DFT results

With PBE+U, we obtain for cubic FeTlRb2F6 (Fm-3m) a formation energy from the elements of -2.73 eV per atom. With MACE-MPA-0 (machine-learned potential), we obtain for tetragonal NbTiSr2O6 (P4/mmm) a formation energy from the elements of -3.12 eV per atom. Calculations on tetragonal NiFe2 (I4/mmm) with r2SCAN (remark: doubtful: it includes the strain energy of another functional's geometry) yield a formation energy from the elements of -0.05 eV per atom. With revPBE, we obtain for CaV4O8 (R-3m) (remark: doubtful: it includes the strain energy of another functional's geometry) a formation energy from the elements of -2.29 eV per atom. With revTPSS, we obtain for TaNbO4 (Cmmm) (remark: doubtful: it includes the strain energy of another functional's geometry) a formation energy from the elements of -2.50 eV per atom. Calculations on hexagonal Sn6Co6Sm (P6/mmm) with PBE yield a formation energy from the elements of -0.14 eV per atom. With rSCAN, we obtain for trigonal TaBSn2 (P3m1) a formation energy from the elements of 0.51 eV per atom. With PBEsol, we obtain for tetragonal NbHf3O8 (I-42m) (remark: doubtful: it includes the strain energy of another functional's geometry) a formation energy from the elements of -3.33 eV per atom. With PBE, we obtain for rhombohedral ordered CdSn0.5Ge0.5O3 (R3) a formation energy from the elements of -1.42 eV per atom. With LDA, we obtain for MoReSn2Te8 (P3m1) (remark: doubtful: it includes the strain energy of another functional's geometry) a formation energy from the elements of 0.04 eV per atom. With r2SCAN, we obtain for orthorhombic NbZrO4 (P21212) a formation energy from the elements of -3.21 eV per atom. Calculations on YZr3 (Pm-3m) with r2SCAN yield a formation energy from the elements of 0.15 eV per atom.